r2SCAN gives Lu2VN2S2 (I4_1/acd) a formation energy of -1.8 eV per atom.
r2SCAN predicts that YGa3 (P6_3/mmc) has a volume of 19 Å³ per atom.
r2SCAN gives SrPtTe (P2_13) a bulk modulus of 60 GPa.
r2SCAN predicts that Ta2FeOsAl2(3 1 -1) (C2/m) has a work function of 4.5 eV.